Simulation summary

## SnGe2SiO8 in No. 71
rigid-ion Morse (force field) results
shear modulus (Hill average): 140.1 GPa
Young's modulus (Hill average): 355.9 GPa

## NiCoV2Si2 in No. 160
GGA-PBE results
remark: doubtful: it includes the strain energy of another functional's geometry
formation energy: -0.4 eV/atom

## Nb3AlC2 in P63/mmc
r²SCAN results
density of states within about 0.4 eV of the Fermi level: 0.267 states/eV per atom

## TaZr4C5 in No. 139, uniaxially strained by -0.8% along [100]
SevenNet-0 (machine-learned potential) results
volume: 13 Å³/atom

## Co2PI in No. 187, fixed Mn2PI cell
GGA-PBE results
mean distance to the nearest neighbour: 2.484 Å
mean distance from the Co site to its 4 nearest neighbours: 2.357 Å

## AlNb in No. 67, fixed WAl cell
LAK results
density of states within about 0.2 eV of the Fermi level: 0.360 states/eV per atom
mean Fermi velocity: 6.246 10⁵ m/s

## VTiO4 in No. 65, biaxially strained by +0.5% in the (010) plane
PET-OMat-S (machine-learned potential) results
energy relative to the unstrained cell: 0.876 meV/atom
mean in-plane stress, positive in tension: 2.608 GPa

## AlIn7As8 in No. 25, biaxially strained by +1.5% in the (001) plane
r²SCAN results
longest distance from As to its first shell of neighbours: 2.670 Å
strain normal to the (001) plane: -1.634 %